diffusion Monte Carlo on cohesion (with LDA's fixed nodes, against r2SCAN) gives BaSiTeO6 (space group P312) a diffusion Monte Carlo correction to the cohesive energy of -0.08 eV/atom.
DFT (r2SCAN) gives the Fe-Ni compound Fe5Ni4 (space group I4/mmm) an atomic volume of 11.2 A^3/atom.
r2SCAN+U gives Sr5Cr5O14 (strontium chromium oxide) (space group R-3m) (remark: not an altermagnet) a current spin polarization along the optimal direction of 0.00 %, a maximum altermagnetic splitting ΔE_max of 0.00 eV and an avg. altermagnetic splitting ΔE_avg of 0.000 eV.
DFT (r2SCAN) gives Zn3Al2S6 (space group R3) an atomic volume of 20.7 A^3/atom.